Simulation summary

A complex of a Ge-on-Al substitution and a Li-on-Al substitution in wurtzite AlN (space group #186) (charge 0, spin 1/2, about Cs symmetry, nucleus: N with 4 Al at 1.89 to 1.91 Å, 2.88 Å from the atom with the most spin, mean of 2 alike) was studied in HSE06 hybrid DFT, where its site-projected net spin of p character (PAW sphere) equals 0.032 electrons. Within HSE06 hybrid DFT, a Cr-on-Ti substitution in anatase TiO₂ (space group #141) (charge +2, spin 1, about Cs symmetry, nucleus: O with 1 Cr at 1.62 Å and 2 Ti at 2.18 to 2.30 Å, 1.62 Å from the atom with the most spin) (remark: a lower, rearranged state exists; the ground state is unsure) is found to have a site-projected net spin of p character (PAW sphere) of -0.138 electrons. Within HSE06 hybrid DFT, Rh on Zr's site in monoclinic ZrO2 (space group P21/c) (charge -2, spin 1/2, about C1 symmetry, nucleus: O with 3 Zr at 2.11 to 2.23 Å and 1 Rh at 2.19 Å, 2.19 Å from the atom with the most spin) (remark: this charge is never the stable one) is found to have a site-projected net spin of p character (PAW sphere) of 0.007 electrons. Within HSE06 hybrid DFT, a complex of a Ga-on-Al substitution and an Al monovacancy in α-Al₂O₃ (charge -2, spin 1/2, about C1 symmetry, nucleus: O with 3 Al at 1.86 to 2.00 Å, with the most spin) is found to have a site-projected net spin of p character (PAW sphere) of 0.648 electrons. Within HSE06 hybrid DFT, a complex of a N-on-O substitution and a Si-on-Hf substitution in ordered Hf₀.₅Zr₀.₅O₂ (space group #7) (polar orthorhombic phase, Hf and Zr in alternate (001) planes, charge 0, spin 1/2, on the O site with 2 Hf and 1 Zr at a mean 2.11 Å, about C1 symmetry, nucleus: N with 1 Si at 1.83 Å, 1 Hf at 2.25 Å and 1 Zr at 2.32 Å, part of the defect and with the most spin) (remark: this charge is never the stable one) is found to have a site-projected net spin of p character (PAW sphere) of 0.540 electrons. Within HSE06 hybrid DFT, Lu on Hf's site in HfO2 (space group Pca21) (charge 0, spin 1/2, about C1 symmetry, nucleus: O with 3 Hf at 2.12 to 2.24 Å and 1 O at 2.34 Å, with the most spin) (remark: a lower, rearranged state exists; the defect's images may have set the spin's place; the electron may be partly the host's own) is found to have a site-projected net spin of p character (PAW sphere) of 0.442 electrons. Y on Ge's site in rutile GeO2 (space group P42/mnm) (charge +1, spin 1, about C2v symmetry, nucleus: O with 2 Ge at 1.94 to 1.98 Å and 1 Y at 2.32 Å, with the most spin, mean of 2 alike) was studied in HSE06 hybrid DFT, where its site-projected net spin of p character (PAW sphere) equals 0.668 electrons. Within HSE06 hybrid DFT, a complex of a S-on-O substitution and an O monovacancy in wurtzite ZnO (space group #186) (charge +1, spin 1/2, about Cs symmetry, nucleus: O with 4 Zn at 1.93 to 1.99 Å, 3.49 Å from the atom with the most spin, mean of 2 alike) (remark: this charge is never the stable one) is found to have a site-projected net spin of p character (PAW sphere) of 0.026 electrons.